Simulation summary

crystal & space group & case & theory & remark & result \\
\hline
monoclinic HfO2 & P21/c & Ca on Hf's site next to interstitial Cu, charge +2, spin 1/2, about C1 symmetry, nucleus: Cu with 4 O at 1.80 to 1.83 Å, 1 Ca at 2.56 Å and 1 Hf at 2.60 Å, part of the defect, 3.86 Å from the atom with the most spin & DD-PBE0 on HSE06 geometries & not checked against measurements & quadrupole coupling eQVzz/h of ⁶³Cu 64.5 MHz \\
NbAl3 (niobium trialuminide) & I4/mmm & interstitial Cl atom (Cl_i), most stable site, Cl next to 5 Al and 1 Nb, Cl taken from Cl2 gas & DFT (r2SCAN) & not checked against measurements & solution energy (without zero-point energy) 5.19 eV; solution energy (with zero-point energy) 5.23 eV \\
reaction Cu(hfac)2* → Cu(CF3C(O)CC(CF3)O)(hfac)* + H* on Al/Cu-terminated θ-CuAl2(101) & - & hfac: hexafluoroacetylacetonate & r²SCAN+rVV10//rev-vdW-DF2 & this method puts whole depositions too far uphill; a bond is so stretched that an adsorbate may be little more than its pieces; the surface itself rearranges & reaction energy (each species adsorbed separately) 0.65 eV \\
α-cristobalite SiO2(101) surface with 4.9 single silanol groups per nm² & - & N atom (in C10H26MoN3O; bonded to 2 C and Mo) of the adsorbed product of the step O-Mo(NtBu)2(NMe2)* + H2O → O-Mo(NtBu)(NHtBu)(NMe2)(OH)* (earlier: Mo(NtBu)2(NMe2)2 binds at O-H and loses NMe2 as HNMe2), coverage 0.61 per nm² & HSE06 ΔSCF on r²SCAN+rVV10 geometries & not checked against measurements; the product may have lower forms & core-level N 1s binding-energy shift (relative to N bonded to 2 C and Mo in gaseous Mo(NtBu)2(NMe2)2) 1.16 eV \\
H-adsorbed Mo(100) (θ = 10.1 H/nm², initially adsorbate-free surface) & - & 0.79 nm² cell & r²SCAN+rVV10 & from a provisional projection; r2SCAN+rVV10's magnetism here may be an artefact & mean ICOHP of the intact back bonds to Mo before the modification (surface Mo bonded to 2 H of the added atoms) -2.18 eV; mean ICOHP of the intact back bonds to Mo after the modification (surface Mo bonded to 2 H of the added atoms) -1.79 eV \\
HfSiO4 (hafnium(IV) silicate) & I41/amd & Bi-for-Hf substitution (BiHf), net spin 0 μB at charge +1 and 1 μB at charge 0 & HISS & such values missed their lab check & emission width at 0 K (electron capture at charge +1) 0.70 eV; emission width at 0 K (hole capture at charge 0) 0.61 eV \\
ceria (CeO2) & Fm-3m & Pt on Ce's site & r²SCAN with HSE06 band edges & such peaks were too low in GaN & emission peak if radiative (electron capture at charge -1) 1.44 eV \\
reaction HI* → H* + I* on Ru/Si-terminated CsCl-type RuSi(110) precovered with 5.1 I per nm² & - & 0.97 nm² cell & RPBE//rev-vdW-DF2 & any barrier to entering the layer is left out & energy of the transition state relative to the gas-phase reactant 0.64 eV \\